According to DFT (r2SCAN), rhombohedral Li₆Pt₂Cu (space group R-3m) has a number of electrons in occupied 5d states per Pt atom of 9.4, an occupied Pt 5d band center relative to the Fermi level of -2.99 eV, a number of electrons in occupied 3d states per Cu atom of 9.8 and an occupied Cu 3d band center relative to the Fermi level of -2.79 eV.